compound & symmetry & case & method & remark & result \\
\hline
Cs3BiO3 & P213, No. 198 & - & hybrid DFT (HSE06) & - & calculated minimum direct band gap 4.21 eV; calculated band gap in the presence of spin-orbit coupling 4.12 eV; density ρ 5.34 g/cm^3; energy above the convex hull of competing phases -96 meV/atom \\
TaAsO5 & Ama2 & - & DFT (r2SCAN) & - & density ρ 5.23 g/cm^3; energy above the convex hull of competing phases 25 meV/atom; cohesive energy of the solid 5.78 eV/atom \\
(10-13)-oriented NaAg2Te2 surface & P-3m1, No. 164 & - & DFT (r2SCAN) & - & electron work function 4.81 eV \\
KBa7Sr7Gd(O2)16 & P1, No. 1 & - & DFT (r2SCAN) & the magnetic order is undecided & net spin moment 0.15 μB/atom \\
Na2CdSiSe4 & I-42m, No. 121 & - & HSE06+D3 & - & calculated electronic band gap 2.26 eV \\
Ni2Th7O12 & I4/mmm, No. 139 & V_{O}^× & DFT (r2SCAN) & - & change in net magnetic moment per vacancy 0.00 Bohr magnetons \\
Hf2Ni8ZnP & Pmmm, No. 47 & - & DFT-PBEsol & - & ΔEf -0.49 eV/atom \\
(1 0 5)-oriented RuIrGa3 surface & I4mm, No. 107 & - & DFT (r2SCAN) & - & specific surface energy 1.51 J m-2 \\